Calculated properties

compound, space group, functional, result
BeB2O4, P3_1, DFT-HSE06, formation energy from the elements -2.61 eV atom⁻¹
ScKS2, R-3m, DFT-r2SCAN, formation energy from the elements -2.04 eV atom⁻¹
AgMnF3, R-3, r2SCAN+U, volume 14.7 Å³/atom
Bi2AsS2, C2/m, DFT-HSE06, calculated Eg^dir 0.60 eV
FeMnKAs2, Cccm, DFT-r2SCAN, calculated Eg^dir 0.78 eV
Mn3Hg13S4, C2/m, r2SCAN+rVV10, calculated band gap 0.00 eV
Pb8K4Cs3, R-3m, DFT-r2SCAN, magnetic moment 0.05 μ_B/atom
PbNi3O6, C2/m, DFT-HSE06, calculated Eg^dir 1.56 eV